Calculated properties

As measured, P2O5 (amorphous) has a shear modulus of 12.1 GPa and a Young's modulus of 31.1 GPa. r2SCAN+rVV10 predicts that O'-form phosphorus pentoxide has a shear modulus μ of 44 GPa and a Young's modulus of 101 GPa.
DFT (r2SCAN) predicts that ErFe4Ge2 (space group Pnnm) has a shear modulus μ of 66 GPa and a Young's modulus of 169 GPa.
DFT (r2SCAN) predicts that In3 Sb3 Zr10 (space group No. 189) has a shear modulus μ of 55 GPa and a Young's modulus of 141 GPa.
DFT (r2SCAN) gives Ga1 Pt1 Th1 (space group No. 189) a shear modulus μ of 49 GPa and a Young's modulus of 131 GPa.
DFT (r2SCAN) predicts that Ag2 Au5 (space group No. 15) has a shear modulus μ of 28 GPa and a Young's modulus of 79 GPa.
DFT (r2SCAN) gives Fe9 Nb2 Zr1 (space group No. 166) a shear modulus μ of 93 GPa and a Young's modulus of 234 GPa.
DFT (r2SCAN) predicts that Mg3HgO4 (space group Pm-3m) has a shear modulus μ of 68 GPa and a Young's modulus of 179 GPa.
r2SCAN+rVV10 predicts that In17TcSe27 (space group P1) has a shear modulus μ of 15 GPa and a Young's modulus of 38 GPa.
r2SCAN+rVV10 gives ordered Mg0.2Hg0.8Te (space group No. 82) a shear modulus μ of 13 GPa and a Young's modulus of 36 GPa.
r2SCAN+rVV10 predicts that Ag2 Ca3 P4 Zn2 (space group No. 164) has a shear modulus μ of 42 GPa and a Young's modulus of 106 GPa.
DFT (r2SCAN) predicts that Ca6 K2 O15 Si4 (space group No. 13) has a shear modulus μ of 60 GPa and a Young's modulus of 149 GPa.
r2SCAN+rVV10 predicts that Cu2 Rh3 Sb1 (space group No. 189) has a shear modulus μ of 85 GPa and a Young's modulus of 224 GPa.
DFT (r2SCAN) predicts that Mn3GaAl2 (space group Cmmm) has a shear modulus μ of 76 GPa and a Young's modulus of 181 GPa.
r2SCAN+rVV10 gives Hg7 Ta1 Te16 Tl16 (space group No. 1) a shear modulus μ of 7 GPa and a Young's modulus of 19 GPa.
r2SCAN+rVV10 gives lithium gallate (LiGaO2) (space group No. 33) a shear modulus μ of 50 GPa and a Young's modulus of 128 GPa.
DFT (r2SCAN) predicts that Au12 Rb2 Sn7 (space group No. 147) has a shear modulus μ of 16 GPa and a Young's modulus of 45 GPa.